Computed values

DFT-PBEsol run on clean Si(001)-(2×1) surface, band of the symmetric Si-Cl stretch of Cl bonded to Si (mixed with the skeletal bend at SiH bonded to C and two Cl; one mode per cell) at the reacting site after the step SiH2Cl2(g) → SiHCl2* + H* (at the two atoms of one dimer (bare Si and bare C)), slab model with a cell area of 2.4 nm² (remark: not checked against measurements; the product may have lower forms) finished: absolute IR intensity A per cell (E-field perpendicular to the surface) = 14 km/mol
r2SCAN+rVV10 run on amorphous SiO2 slab bearing 4.1 OH per square nanometer of surface, band of the O-H stretch of weakly hydrogen-bonded OH bonded to Si (one mode per cell) at the reacting site before the step O-H* + HfCl4 → O-HfCl3* + HCl, slab model with a cell area of 1.5 nm² (remark: not checked against measurements; one small patch, and a learned potential made the glass) finished: absolute IR intensity A per cell (E-field perpendicular to the surface) = 10 km/mol
rev-vdW-DF2 run on β-Si3N4(0001) functionalized with OH at 6.0/nm² and NH at 6.0/nm², band of the bend of NH bonded to two Si (mixed with the antisymmetric Si-N stretch of NH bonded to two Si; the higher in wavenumber of 2 such; 9 modes per cell), slab model with a cell area of 1.5 nm² (remark: not checked against measurements) finished: absolute IR intensity A per cell (E-field perpendicular to the surface) = 200 km/mol